Relaxed structures from a DFT study of interstitial N at the Si core of the basal 90° Shockley partial in SiC (P63mc)

They can include metastable forms and reference structures, such as a clean host or a free molecule. Learned potentials proposed many of the starting structures, and made any amorphous part.

The defect in the dipole's cell (C448NSi448, charge -1), relaxed in r2SCAN:
897
Lattice="19.5527 -20.1928 -1.5565 17.7566 20.1928 1.5522 0 0 12.3107" pbc="T T T"
Si 8.975 -2.386 -0.185
C 8.89 -5.502 -0.065
C 17.577 -17.967 -0.018
Si 19.367 -17.344 -0.011
C 19.454 -15.45 -0.012
Si 15.936 -14.798 -0.013
Si 21.242 -14.825 -0.012
C 15.97 -12.906 -0.013
C 21.283 -12.922 -0.013
Si 14.205 -12.276 -0.016
Si 19.511 -12.289 -0.012
Si 24.853 -12.311 -0.018
C 14.205 -10.401 -0.016
C 19.521 -10.397 -0.011
C 24.865 -10.401 -0.011
Si 12.43 -9.789 -0.019
Si 17.742 -9.766 -0.012
Si 23.083 -9.758 -0.01
Si 28.433 -9.763 -0.012
C 12.413 -7.915 -0.022
C 17.72 -7.874 -0.011
C 23.073 -7.852 -0.006
C 28.443 -7.837 -0.004
Si 8.884 -7.352 -0.038
Si 14.172 -7.282 -0.014
Si 19.49 -7.241 -0.008
Si 24.855 -7.206 -0.003
Si 30.237 -7.214 -0.007
C 14.13 -5.405 -0.009
C 19.436 -5.353 -0.005
C 24.824 -5.306 0.005
C 30.268 -5.308 -0.005
Si 10.645 -4.886 -0.02
Si 5.409 -4.812 -0.022
Si 15.876 -4.748 -0.005
Si 21.202 -4.707 -0.004
Si 32.084 -4.697 -0.003
Si 26.614 -4.643 0.05
C 10.653 -3.055 -0.009
C 5.491 -2.925 -0.019
C 15.774 -2.857 0.003
C 21.082 -2.815 -0.003
C 32.173 -2.794 -0.005
Si 13.99 -2.254 0.004
Si 3.79 -2.238 0.011
Si 19.267 -2.199 0
Si 24.662 -2.118 0.018
Si 30.382 -2.131 -0.008
C 13.785 -0.366 0.029
C 19.046 -0.315 0.005
C 36.007 -0.305 -0.007
C 26.557 -2.745 0.123
C 4.056 -0.346 0.072
Si 5.932 0.243 0.123
Si 11.992 0.229 0.072
Si 27.165 0.541 0.541
Si 9.406 0.205 1.202
C 8.072 -3.026 1.362
Si 25.064 0.538 1.445
C 8.968 2.095 1.414
C 20.232 -17.98 1.532
C 22.12 -15.467 1.529
C 16.808 -15.432 1.524
Si 23.919 -14.851 1.523
Si 18.584 -14.809 1.526
C 13.326 -12.88 1.524
C 18.624 -12.913 1.526
C 23.953 -12.941 1.523
Si 16.857 -12.281 1.524
Si 22.178 -12.296 1.527
C 11.55 -10.406 1.52
C 16.86 -10.398 1.525
C 22.19 -10.397 1.529
C 27.54 -10.412 1.527
Si 9.773 -9.804 1.516
Si 15.085 -9.776 1.524
Si 20.408 -9.762 1.529
Si 25.76 -9.757 1.529
C 9.765 -7.939 1.507
C 15.063 -7.892 1.524
C 20.391 -7.864 1.531
C 25.762 -7.839 1.535
Si 11.53 -7.323 1.523
Si 16.825 -7.256 1.528
Si 22.168 -7.226 1.533
Si 27.551 -7.196 1.543
C 6.257 -5.454 1.514
C 11.509 -5.462 1.528
C 16.773 -5.371 1.533
C 22.118 -5.333 1.537
Si 8.03 -4.876 1.456
Si 13.243 -4.786 1.529
Si 18.528 -4.726 1.535
Si 23.894 -4.676 1.538
Si 29.386 -4.667 1.544
C 2.889 -2.871 1.542
C 13.168 -2.895 1.542
C 18.412 -2.834 1.539
C 23.776 -2.782 1.54
Si 6.373 -2.358 1.526
Si 11.397 -2.31 1.526
Si 16.612 -2.217 1.544
Si 21.943 -2.174 1.536
Si 33.121 -2.177 1.535
C 21.707 -0.292 1.521
C 33.365 -0.284 1.507
Si 19.905 0.326 1.535
Si 35.162 0.334 1.526
Si 29.941 0.383 1.545
C 19.729 2.219 1.538
C 24.899 2.398 1.547
Si 5.181 2.796 1.544
Si 10.753 2.757 1.516
Si 16.157 2.82 1.546
Si 21.477 2.859 1.532
Si 31.854 2.89 1.541
C 5.248 4.697 1.536
C 10.688 4.659 1.532
C 16.069 4.711 1.542
C 21.398 4.748 1.537
C 31.92 4.778 1.539
Si 7.056 5.308 1.51
Si 12.471 5.315 1.54
Si 17.841 5.353 1.541
Si 23.149 5.402 1.538
Si 28.424 5.457 1.536
C 7.078 7.228 1.529
C 12.444 7.225 1.542
C 17.798 7.25 1.541
C 23.118 7.284 1.538
C 28.426 7.324 1.534
Si 10.655 7.853 1.54
Si 16.014 7.868 1.543
Si 21.343 7.886 1.539
Si 26.651 7.918 1.535
C 10.659 9.769 1.545
C 16.007 9.763 1.545
C 21.329 9.766 1.539
C 26.645 9.78 1.531
Si 14.23 10.401 1.546
Si 19.558 10.395 1.542
Si 24.868 10.384 1.535
C 19.572 12.287 1.545
C 24.866 12.253 1.532
Si 16.04 12.929 1.549
Si 21.347 12.899 1.541
C 21.39 14.781 1.543
C 27.561 -5.287 1.561
C 29.461 -2.773 1.551
Si 27.662 -2.108 1.623
C 11.155 -0.421 1.593
C 1.345 -0.317 1.55
C 16.39 -0.331 1.562
Si 3.151 0.302 1.567
Si 14.572 0.284 1.585
C 3.353 2.194 1.551
C 14.383 2.177 1.551
C 30.085 2.283 1.552
Si 26.653 2.997 1.582
C 26.662 4.854 1.558
C 14.252 12.307 1.55
C 16.096 14.823 1.552
Si 17.891 15.449 1.551
C 18.005 17.346 1.556
Si 16.254 17.993 1.554
C 6.745 -0.522 1.759
C 28.198 -0.261 1.809
C 8.277 -0.526 2.472
Si 8.809 -2.357 2.905
Si 8.883 -7.338 3.042
C 8.879 -5.477 3.018
Si 10.619 -4.83 3.048
C 24.367 -0.238 3.019
C 30.831 -0.247 3.037
Si 7.941 2.719 2.973
C 7.954 4.641 3.027
C 17.581 -17.964 3.064
Si 19.368 -17.341 3.068
C 19.454 -15.448 3.066
Si 15.951 -14.78 3.064
Si 21.241 -14.823 3.066
C 15.979 -12.895 3.065
C 21.282 -12.921 3.066
Si 14.209 -12.274 3.063
Si 19.511 -12.288 3.066
Si 24.855 -12.312 3.061
C 14.208 -10.401 3.063
C 19.52 -10.396 3.068
C 24.867 -10.402 3.067
Si 12.432 -9.792 3.059
Si 17.742 -9.766 3.066
Si 23.084 -9.757 3.068
Si 28.434 -9.763 3.07
C 12.419 -7.924 3.056
C 17.72 -7.874 3.068
C 23.076 -7.848 3.071
C 28.445 -7.838 3.082
Si 14.174 -7.283 3.061
Si 19.49 -7.241 3.07
Si 24.859 -7.2 3.073
Si 30.236 -7.208 3.084
C 14.134 -5.406 3.064
C 19.435 -5.352 3.074
C 24.831 -5.293 3.076
C 30.266 -5.293 3.096
Si 5.409 -4.817 3.064
Si 15.875 -4.746 3.072
Si 21.202 -4.705 3.075
Si 32.089 -4.698 3.082
Si 26.621 -4.625 3.082
C 5.496 -2.939 3.073
C 10.575 -2.935 3.056
C 15.77 -2.853 3.08
C 21.082 -2.813 3.077
C 32.188 -2.804 3.087
C 26.566 -2.699 3.087
Si 3.785 -2.248 3.081
Si 13.981 -2.247 3.087
Si 19.268 -2.198 3.078
Si 24.673 -2.117 3.054
Si 30.414 -2.109 3.084
C 13.698 -0.366 3.141
C 3.971 -0.349 3.111
C 19.056 -0.314 3.075
C 36.009 -0.303 3.075
Si 5.765 0.241 3.147
Si 0.506 0.32 3.093
Si 17.254 0.31 3.087
Si 22.543 0.355 3.056
Si 32.571 0.359 3.061
C 6.068 2.131 3.068
C 11.663 2.12 3.087
C 17.073 2.204 3.082
C 22.348 2.246 3.08
C 32.717 2.255 3.072
C 27.53 2.381 3.124
Si 2.486 2.83 3.092
Si 13.455 2.782 3.09
Si 18.831 2.84 3.078
Si 24.063 2.935 3.094
Si 34.487 2.87 3.074
Si 29.279 3.001 3.081
C 13.378 4.68 3.081
C 18.742 4.729 3.078
C 24.026 4.809 3.091
C 29.3 4.856 3.073
Si 9.759 5.279 3.066
Si 15.159 5.334 3.082
Si 20.504 5.37 3.077
Si 31.069 5.437 3.076
Si 25.777 5.457 3.086
C 9.759 7.206 3.077
C 15.123 7.237 3.082
C 20.463 7.261 3.078
C 25.767 7.323 3.076
Si 7.978 7.862 3.072
Si 13.335 7.859 3.083
Si 18.685 7.876 3.079
Si 23.991 7.906 3.077
Si 29.31 7.921 3.074
C 13.333 9.764 3.086
C 18.672 9.764 3.081
C 23.982 9.774 3.075
Si 11.554 10.416 3.086
Si 16.899 10.398 3.083
Si 22.21 10.391 3.078
C 11.571 12.336 3.094
C 16.919 12.296 3.086
C 22.216 12.272 3.079
Si 13.367 12.948 3.09
Si 18.7 12.917 3.085
Si 23.99 12.87 3.071
C 13.415 14.846 3.094
C 18.754 14.807 3.088
Si 20.539 15.427 3.085
Si 15.223 15.465 3.092
C 15.333 17.363 3.094
Si 18.911 17.979 3.095
Si 11.822 0.22 3.188
Si 27.891 0.568 3.455
Si 8.339 0.214 4.294
C 8.058 -3.006 4.496
Si 29.982 0.545 4.5
C 8.795 2.081 4.503
C 20.229 -17.979 4.609
Si 22.035 -17.36 4.612
C 22.118 -15.465 4.605
C 16.808 -15.433 4.603
Si 18.584 -14.809 4.606
Si 23.918 -14.85 4.598
C 13.325 -12.882 4.601
C 18.624 -12.913 4.605
C 23.953 -12.939 4.599
Si 16.857 -12.28 4.605
Si 22.178 -12.295 4.604
C 11.551 -10.405 4.598
C 16.86 -10.397 4.605
C 22.191 -10.396 4.607
C 27.539 -10.412 4.604
Si 9.773 -9.805 4.593
Si 15.085 -9.773 4.602
Si 20.409 -9.761 4.607
Si 25.761 -9.753 4.606
C 9.766 -7.941 4.581
C 15.063 -7.889 4.603
C 20.393 -7.861 4.609
C 25.762 -7.832 4.612
Si 11.529 -7.321 4.587
Si 16.825 -7.255 4.607
Si 22.171 -7.221 4.611
Si 27.546 -7.177 4.619
C 6.257 -5.46 4.596
C 11.508 -5.456 4.581
C 16.772 -5.371 4.61
C 22.126 -5.326 4.613
C 27.536 -5.246 4.633
Si 8.021 -4.867 4.555
Si 13.249 -4.797 4.603
Si 18.528 -4.725 4.613
Si 23.905 -4.665 4.615
Si 29.339 -4.599 4.62
C 2.892 -2.865 4.622
C 13.182 -2.917 4.614
C 18.412 -2.833 4.616
C 23.808 -2.765 4.611
C 29.34 -2.622 4.618
Si 11.416 -2.364 4.627
Si 6.377 -2.299 4.609
Si 16.614 -2.217 4.619
Si 21.954 -2.169 4.613
Si 33.134 -2.174 4.615
C 1.358 -0.317 4.644
C 16.406 -0.331 4.624
C 21.699 -0.291 4.598
C 33.384 -0.284 4.607
Si 14.598 0.286 4.641
Si 19.9 0.326 4.612
Si 35.169 0.336 4.617
Si 25.091 0.39 4.608
C 3.366 2.188 4.635
C 14.399 2.18 4.623
C 19.72 2.219 4.618
C 24.954 2.294 4.619
C 30.153 2.401 4.608
Si 10.684 2.684 4.6
Si 5.201 2.782 4.629
Si 16.165 2.823 4.621
Si 21.465 2.861 4.619
Si 31.899 2.939 4.612
Si 26.661 3.001 4.633
C 10.655 4.619 4.612
C 5.255 4.687 4.617
C 16.073 4.713 4.619
C 21.392 4.75 4.617
C 31.945 4.814 4.613
C 26.655 4.859 4.621
Si 7.063 5.294 4.589
Si 12.454 5.295 4.617
Si 17.844 5.354 4.618
Si 23.139 5.417 4.62
Si 28.423 5.458 4.617
C 7.08 7.221 4.607
C 12.436 7.214 4.62
C 17.8 7.25 4.619
C 23.113 7.294 4.617
C 28.425 7.327 4.614
Si 10.653 7.853 4.617
Si 16.016 7.869 4.62
Si 21.339 7.89 4.617
Si 26.649 7.925 4.612
C 10.659 9.769 4.623
C 16.008 9.764 4.622
C 21.326 9.769 4.617
C 26.644 9.784 4.608
Si 14.231 10.403 4.624
Si 19.557 10.396 4.62
Si 24.868 10.388 4.612
C 14.253 12.309 4.628
C 19.571 12.287 4.623
C 24.867 12.259 4.609
Si 16.041 12.929 4.626
Si 21.346 12.899 4.619
C 16.098 14.823 4.629
C 21.388 14.78 4.621
Si 17.893 15.45 4.628
C 18.007 17.348 4.634
Si 16.256 17.993 4.633
Si 27.369 -2.057 4.668
C 6.593 -0.402 4.688
C 26.849 -0.234 4.711
Si 3.178 0.298 4.669
C 11.025 -0.534 4.837
C 9.483 -0.554 5.513
Si 8.975 -2.386 5.97
C 17.575 -17.966 6.144
Si 19.366 -17.344 6.148
C 19.453 -15.45 6.146
Si 15.938 -14.795 6.14
Si 21.241 -14.825 6.145
C 15.971 -12.904 6.141
C 21.283 -12.922 6.144
Si 14.207 -12.273 6.14
Si 19.511 -12.288 6.144
Si 24.853 -12.309 6.138
C 14.205 -10.399 6.14
C 19.521 -10.397 6.145
C 24.866 -10.399 6.145
Si 12.43 -9.788 6.137
Si 17.742 -9.766 6.144
Si 23.084 -9.755 6.146
Si 28.433 -9.759 6.144
C 12.412 -7.914 6.134
C 17.721 -7.873 6.146
C 23.077 -7.846 6.149
Si 8.883 -7.352 6.118
Si 14.172 -7.282 6.142
Si 19.491 -7.24 6.148
Si 30.234 -7.202 6.146
C 8.89 -5.502 6.091
C 14.131 -5.405 6.147
C 30.261 -5.284 6.145
Si 10.645 -4.886 6.135
Si 5.409 -4.812 6.134
C 10.653 -3.055 6.146
C 5.491 -2.925 6.137
C 32.17 -2.787 6.144
Si 30.385 -2.094 6.137
C 30.71 -0.213 6.078
Si 32.519 0.369 6.122
C 11.69 2.121 6.143
C 32.711 2.259 6.148
Si 7.953 2.723 6.091
Si 29.271 2.97 6.146
C 7.958 4.644 6.127
C 24.027 4.805 6.148
Si 9.759 5.282 6.146
C 25.764 7.332 6.149
Si 7.978 7.863 6.15
C 28.442 -7.83 6.154
Si 24.859 -7.195 6.151
C 19.437 -5.351 6.151
C 24.831 -5.288 6.158
Si 15.876 -4.747 6.15
Si 21.204 -4.704 6.152
Si 32.082 -4.688 6.15
Si 26.618 -4.61 6.19
C 15.775 -2.857 6.158
C 21.085 -2.812 6.152
C 26.56 -2.684 6.241
Si 13.991 -2.254 6.16
Si 3.79 -2.238 6.167
Si 19.269 -2.197 6.154
Si 24.642 -2.101 6.182
C 13.786 -0.366 6.183
C 4.054 -0.345 6.228
C 19.05 -0.313 6.156
C 24.27 -0.251 6.157
C 36.007 -0.303 6.159
Si 11.992 0.229 6.227
Si 0.496 0.322 6.172
Si 17.242 0.31 6.167
Si 22.517 0.346 6.157
C 6.098 2.14 6.184
C 17.068 2.203 6.163
C 22.347 2.244 6.152
C 27.516 2.413 6.158
Si 13.467 2.794 6.154
Si 18.828 2.839 6.16
Si 24.069 2.924 6.153
Si 34.485 2.869 6.155
C 13.383 4.687 6.157
C 18.741 4.728 6.158
C 29.297 4.841 6.154
Si 15.162 5.337 6.157
Si 20.503 5.37 6.158
Si 31.066 5.433 6.152
Si 25.772 5.47 6.151
C 9.759 7.209 6.154
C 15.125 7.239 6.158
C 20.463 7.262 6.157
Si 13.335 7.858 6.157
Si 18.684 7.876 6.158
Si 23.99 7.911 6.154
Si 29.311 7.925 6.152
C 13.335 9.763 6.161
C 18.672 9.765 6.16
C 23.981 9.778 6.152
Si 11.556 10.414 6.163
Si 16.899 10.398 6.162
Si 22.21 10.392 6.156
C 11.576 12.33 6.171
C 16.919 12.297 6.165
C 22.216 12.273 6.157
Si 13.37 12.948 6.169
Si 18.7 12.918 6.163
Si 23.991 12.867 6.151
C 13.42 14.845 6.174
C 18.754 14.809 6.166
Si 20.539 15.43 6.164
Si 15.226 15.465 6.17
C 15.341 17.361 6.173
Si 18.913 17.98 6.177
Si 5.931 0.243 6.279
Si 27.186 0.586 6.346
Si 9.407 0.204 7.357
C 8.072 -3.027 7.518
Si 8.03 -4.876 7.611
C 28.207 -0.22 7.596
Si 29.929 0.411 7.641
C 8.968 2.095 7.569
C 20.229 -17.981 7.689
C 22.119 -15.467 7.685
C 16.801 -15.435 7.68
Si 23.919 -14.851 7.678
Si 18.579 -14.811 7.682
C 13.328 -12.881 7.678
C 18.621 -12.914 7.682
C 23.953 -12.94 7.678
Si 16.854 -12.284 7.681
Si 22.178 -12.295 7.682
C 11.551 -10.407 7.677
C 16.859 -10.4 7.682
C 22.191 -10.395 7.685
C 27.54 -10.41 7.681
Si 9.774 -9.806 7.673
Si 15.084 -9.776 7.68
Si 20.409 -9.762 7.685
Si 25.761 -9.752 7.684
C 9.765 -7.94 7.663
C 15.064 -7.893 7.68
C 20.392 -7.863 7.687
C 25.763 -7.83 7.69
Si 11.53 -7.324 7.679
Si 16.825 -7.256 7.684
Si 22.169 -7.224 7.688
Si 27.549 -7.179 7.697
C 6.257 -5.455 7.67
C 11.509 -5.462 7.683
C 16.773 -5.371 7.688
C 22.12 -5.332 7.692
C 27.556 -5.257 7.711
Si 13.243 -4.786 7.685
Si 18.529 -4.725 7.69
Si 23.895 -4.672 7.695
Si 29.382 -4.645 7.7
C 2.889 -2.871 7.698
C 13.168 -2.895 7.697
C 18.413 -2.833 7.694
C 23.777 -2.788 7.698
C 29.453 -2.747 7.698
Si 6.373 -2.358 7.682
Si 11.397 -2.31 7.681
Si 16.613 -2.216 7.699
Si 21.944 -2.17 7.696
Si 33.109 -2.173 7.691
Si 27.664 -2.052 7.722
C 11.156 -0.421 7.748
C 1.345 -0.317 7.709
C 16.391 -0.331 7.716
C 21.678 -0.293 7.692
C 33.344 -0.28 7.676
Si 3.151 0.302 7.725
Si 14.572 0.284 7.74
Si 19.894 0.326 7.697
Si 35.15 0.335 7.691
Si 25.181 0.526 7.688
C 3.352 2.194 7.707
C 14.383 2.178 7.706
C 19.725 2.22 7.697
C 30.091 2.3 7.677
C 24.922 2.392 7.697
Si 5.181 2.796 7.701
Si 10.754 2.757 7.671
Si 16.156 2.82 7.702
Si 21.475 2.858 7.697
Si 31.857 2.897 7.684
Si 26.648 3.064 7.682
C 5.248 4.697 7.692
C 10.688 4.659 7.687
C 16.068 4.712 7.698
C 21.397 4.748 7.696
C 31.924 4.784 7.69
C 26.655 4.903 7.687
Si 7.056 5.308 7.665
Si 12.47 5.315 7.695
Si 17.84 5.353 7.697
Si 23.15 5.403 7.697
Si 28.428 5.469 7.691
C 7.077 7.229 7.684
C 12.444 7.226 7.697
C 17.798 7.25 7.697
C 23.119 7.286 7.694
C 28.429 7.334 7.691
Si 10.655 7.854 7.695
Si 16.014 7.869 7.698
Si 21.343 7.886 7.695
Si 26.65 7.919 7.693
C 10.658 9.771 7.701
C 16.007 9.764 7.7
C 21.328 9.766 7.695
C 26.644 9.782 7.687
Si 14.23 10.402 7.702
Si 19.558 10.395 7.698
Si 24.867 10.385 7.691
C 14.253 12.308 7.707
C 19.572 12.287 7.701
C 24.866 12.254 7.688
Si 16.041 12.929 7.705
Si 21.347 12.899 7.697
C 16.097 14.823 7.709
C 21.39 14.782 7.699
Si 17.891 15.45 7.707
C 18.005 17.346 7.714
Si 16.255 17.994 7.712
C 6.745 -0.522 7.914
C 8.278 -0.526 8.627
Si 27.332 0.625 9.01
Si 8.809 -2.357 9.061
Si 7.942 2.719 9.128
C 17.567 -17.967 9.219
Si 19.36 -17.344 9.224
C 19.449 -15.45 9.222
Si 15.938 -14.793 9.22
Si 21.238 -14.824 9.222
C 15.973 -12.904 9.22
C 21.281 -12.922 9.221
Si 14.206 -12.279 9.22
Si 19.509 -12.289 9.221
Si 24.855 -12.312 9.215
C 14.207 -10.404 9.219
C 19.52 -10.398 9.223
C 24.867 -10.401 9.221
Si 12.432 -9.794 9.216
Si 17.741 -9.768 9.222
Si 23.086 -9.754 9.223
Si 28.433 -9.759 9.223
C 12.419 -7.925 9.212
C 17.72 -7.875 9.223
C 23.079 -7.844 9.227
C 28.442 -7.833 9.234
Si 8.883 -7.339 9.198
Si 14.174 -7.283 9.217
Si 19.49 -7.241 9.225
Si 24.864 -7.192 9.229
Si 30.235 -7.207 9.235
C 8.879 -5.478 9.174
C 14.134 -5.406 9.22
C 19.435 -5.353 9.229
C 24.839 -5.28 9.233
C 30.263 -5.296 9.246
Si 5.409 -4.818 9.22
Si 10.619 -4.83 9.204
Si 15.875 -4.746 9.227
Si 21.202 -4.707 9.231
Si 32.082 -4.693 9.236
Si 26.63 -4.59 9.242
C 5.496 -2.94 9.228
C 10.575 -2.936 9.212
C 15.771 -2.853 9.235
C 21.081 -2.817 9.233
C 32.169 -2.794 9.24
C 26.594 -2.626 9.249
Si 3.785 -2.248 9.237
Si 13.981 -2.247 9.242
Si 19.268 -2.198 9.234
Si 24.659 -2.108 9.219
Si 30.381 -2.107 9.249
C 19.045 -0.315 9.234
C 24.306 -0.273 9.192
C 36 -0.303 9.235
C 30.727 -0.227 9.203
Si 17.25 0.31 9.244
Si 22.532 0.337 9.227
Si 32.513 0.363 9.218
C 6.068 2.131 9.223
C 11.662 2.12 9.242
C 17.071 2.204 9.238
C 22.357 2.239 9.235
C 32.693 2.254 9.228
C 27.524 2.468 9.182
Si 2.485 2.83 9.249
Si 13.455 2.782 9.246
Si 18.829 2.84 9.235
Si 24.08 2.923 9.243
Si 34.471 2.867 9.232
Si 29.268 2.984 9.21
C 7.954 4.641 9.183
C 13.377 4.68 9.237
C 18.742 4.729 9.235
C 24.031 4.803 9.245
C 29.307 4.849 9.225
Si 9.759 5.279 9.222
Si 15.159 5.334 9.238
Si 20.504 5.371 9.234
Si 25.784 5.449 9.246
Si 31.067 5.434 9.229
C 9.758 7.207 9.232
C 15.122 7.238 9.237
C 20.463 7.262 9.234
C 25.769 7.318 9.238
Si 7.978 7.864 9.227
Si 13.334 7.86 9.238
Si 18.685 7.876 9.235
Si 23.994 7.904 9.234
Si 29.312 7.921 9.231
C 13.333 9.766 9.241
C 18.672 9.765 9.237
C 23.983 9.773 9.23
Si 11.554 10.419 9.24
Si 16.899 10.398 9.239
Si 22.211 10.391 9.233
C 11.57 12.341 9.245
C 16.92 12.297 9.242
C 22.217 12.272 9.234
Si 18.7 12.918 9.241
Si 23.991 12.869 9.227
Si 13.366 12.952 9.245
C 18.754 14.808 9.244
C 13.412 14.852 9.248
Si 20.539 15.428 9.241
Si 15.22 15.468 9.247
C 15.326 17.366 9.249
C 13.699 -0.366 9.296
C 3.973 -0.35 9.266
Si 5.766 0.24 9.302
Si 11.822 0.22 9.343
Si 0.501 0.32 9.251
Si 18.911 17.979 9.252
N 28.246 0.075 10.382
Si 8.34 0.214 10.449
Si 9.774 -9.807 10.748
C 9.767 -7.942 10.736
Si 11.529 -7.321 10.742
C 11.508 -5.457 10.736
Si 8.021 -4.867 10.71
C 8.058 -3.006 10.651
Si 25.26 0.393 10.674
Si 29.884 0.476 10.705
C 8.796 2.081 10.659
Si 7.063 5.294 10.744
C 20.228 -17.98 10.761
Si 22.035 -17.36 10.765
C 22.118 -15.465 10.759
C 16.8 -15.438 10.759
Si 18.579 -14.812 10.761
Si 23.918 -14.85 10.753
C 13.322 -12.893 10.758
C 18.621 -12.915 10.761
C 23.953 -12.94 10.754
Si 16.854 -12.285 10.76
Si 22.178 -12.296 10.758
C 11.551 -10.409 10.754
C 16.859 -10.4 10.76
C 22.191 -10.396 10.761
C 27.539 -10.412 10.758
Si 15.084 -9.775 10.758
Si 20.409 -9.762 10.761
Si 25.761 -9.754 10.761
C 15.063 -7.891 10.758
C 20.393 -7.862 10.764
C 25.761 -7.834 10.768
Si 16.825 -7.256 10.761
Si 22.17 -7.223 10.766
Si 27.543 -7.178 10.773
C 6.258 -5.461 10.751
C 16.772 -5.371 10.766
C 22.125 -5.33 10.769
C 27.536 -5.249 10.79
Si 13.249 -4.797 10.759
Si 18.528 -4.726 10.768
Si 23.905 -4.671 10.774
Si 29.349 -4.623 10.783
C 2.891 -2.865 10.777
C 13.182 -2.917 10.769
C 18.411 -2.834 10.772
C 23.807 -2.78 10.775
C 29.354 -2.686 10.795
Si 11.416 -2.364 10.782
Si 6.377 -2.299 10.764
Si 16.613 -2.217 10.775
Si 21.953 -2.173 10.769
Si 33.12 -2.177 10.769
C 6.594 -0.402 10.844
C 1.36 -0.318 10.797
C 16.404 -0.331 10.782
C 21.675 -0.298 10.759
C 33.346 -0.284 10.761
Si 3.179 0.297 10.823
Si 14.597 0.286 10.797
Si 19.89 0.325 10.771
Si 35.147 0.334 10.771
C 3.367 2.188 10.79
C 14.398 2.18 10.779
C 19.722 2.219 10.773
C 24.975 2.29 10.764
C 30.089 2.336 10.762
Si 10.684 2.684 10.755
Si 5.201 2.782 10.784
Si 16.164 2.823 10.777
Si 21.471 2.858 10.767
Si 31.852 2.911 10.765
Si 26.687 2.954 10.778
C 10.655 4.619 10.767
C 5.255 4.686 10.772
C 16.073 4.713 10.775
C 21.395 4.749 10.772
C 26.672 4.829 10.784
C 31.925 4.791 10.77
Si 12.453 5.295 10.773
Si 17.843 5.355 10.774
Si 23.144 5.414 10.772
Si 28.43 5.442 10.772
C 7.08 7.221 10.762
C 12.436 7.214 10.775
C 17.8 7.251 10.774
C 23.114 7.292 10.772
C 28.428 7.316 10.77
Si 10.653 7.854 10.772
Si 16.015 7.869 10.775
Si 21.341 7.889 10.773
Si 26.653 7.915 10.772
C 10.658 9.771 10.777
C 16.008 9.764 10.777
C 21.327 9.768 10.773
C 26.645 9.777 10.765
Si 14.23 10.404 10.778
Si 19.558 10.396 10.776
Si 24.87 10.385 10.768
C 14.252 12.31 10.782
C 19.571 12.286 10.778
C 24.868 12.257 10.765
Si 16.04 12.93 10.781
Si 21.347 12.898 10.775
C 16.096 14.825 10.784
C 21.389 14.779 10.777
Si 17.891 15.451 10.783
C 18.003 17.349 10.79
Si 16.25 17.994 10.789
Si 27.427 -2.1 10.892
C 11.025 -0.534 10.992
C 27.086 -0.304 11.229
C 9.483 -0.554 11.669
C 24.314 -0.252 12.234
Si 7.953 2.723 12.247
C 30.653 -0.237 12.262
Si 0.496 0.321 12.322
Si 17.241 0.309 12.326
Si 22.537 0.343 12.271
Si 32.492 0.361 12.289
C 6.099 2.14 12.339
C 11.689 2.121 12.298
C 17.068 2.203 12.319
C 22.358 2.242 12.299
C 32.686 2.25 12.304
Si 13.467 2.794 12.309
Si 18.829 2.839 12.313
Si 24.079 2.927 12.29
Si 29.252 2.931 12.325
Si 34.47 2.863 12.31
C 7.958 4.644 12.282
C 13.383 4.687 12.312
C 18.741 4.728 12.313
C 24.032 4.803 12.3
C 29.291 4.812 12.315
Si 9.76 5.282 12.301
Si 15.162 5.337 12.312
Si 20.504 5.37 12.31
Si 25.787 5.439 12.315
Si 31.057 5.418 12.31
C 9.759 7.209 12.309
C 15.124 7.239 12.314
C 20.463 7.261 12.311
C 25.771 7.311 12.31
Si 7.978 7.863 12.304
Si 13.335 7.858 12.313
Si 18.684 7.876 12.313
Si 23.995 7.902 12.309
Si 29.31 7.919 12.307
C 13.335 9.763 12.316
C 18.672 9.764 12.315
C 23.984 9.771 12.307
Si 11.556 10.412 12.317
Si 16.899 10.398 12.316
Si 22.212 10.389 12.311
C 11.576 12.327 12.323
C 16.919 12.297 12.319
C 22.218 12.27 12.312
Si 13.368 12.947 12.323
Si 18.7 12.918 12.318
Si 23.992 12.866 12.306
C 13.418 14.846 12.326
C 18.754 14.809 12.321
Si 20.539 15.43 12.319
Si 15.223 15.466 12.325
C 15.332 17.364 12.327
Si 18.912 17.979 12.331
C 27.504 2.341 12.373
